Calculated properties

Sc4CNSe2 in P2/m, no. 10 | DFT-PBEsol | density of states within about 0.4 eV of the Fermi energy 0.277 states/eV per atom
TlBeCl3(0 0 1) in C2/m, no. 12, 10.5 Å thick | DFT-HSE06 | surface energy γ 0.03 J m⁻²